| Crystal | Symmetry | Method | Index of refraction (n) | Optical anisotropy Δn |
|---|---|---|---|---|
| Li2MgGeS4 | Pmn2_1 | r2SCAN, of the electrons alone | 2.021 | 0.054 |